Computed values

Calculations on Co4NiNb (space group F-43m) with LDA (VWN) yield a near-Fermi-level density of states (DOS, window half-width ≈ 0.2 eV) of 1.830 states/eV per atom, a spin polarization ratio near the Fermi energy of -66.23 % and a maximum local spin moment of 1.000 μ_B. With LDA, we obtain for Ga4V2Ti (space group I4/mmm) a V/N of 14.1 Å3/atom. With PET-OMAD-S (machine-learned potential), we obtain for L12 SnPd3 an isotropic shear modulus μ (Hill approximation) of 63.54 GPa, a polycrystalline Young's modulus (Hill) of 169.4 GPa, an elastic constant C11 of 235.3 GPa, an elastic constant C12 of 136.1 GPa, an elastic constant C44 of 75.03 GPa and a maximum zone-centre vibrational frequency of the computational cell of 204.6 1/cm. With r2SCAN, we obtain for Al3AgTi (space group P3m1) (on the lattice of TiCuAl3) a near-Fermi-level density of states (DOS, window half-width ≈ 0.2 eV) of 0.537 states/eV per atom, an orientationally averaged unscreened plasma frequency of 4.817 eV, a Drude ħω_p (ab-plane component) of 4.102 eV, a Drude ħω_p (c-axis component) of 5.996 eV, a directionally averaged resistivity–mean free path product of 11.21 10⁻¹⁶ Ω m² and a ρ0λ within the basal plane of 15.10 10⁻¹⁶ Ω m². With DD-RSH-CAM, we obtain for Sc8S5O7 (space group C2) a computed lowest direct bandgap of 3.440 eV. With MACE-MPA-0 (machine-learned potential), we obtain for PbLi2Rb2O4 (space group C2/m) a lowest zone-center optical phonon frequency (negative if imaginary) of 51.44 1/cm. With HSE06, we obtain for zinc aluminate spinel (space group Fd-3m) (-2.25% uniaxial strain along [110]) a computed band gap of 5.96 eV. With MACE-MPA-0 (machine-learned potential), we obtain for LaLuScAu3 (space group I4/mmm) an E_f of -0.83 eV atom⁻¹.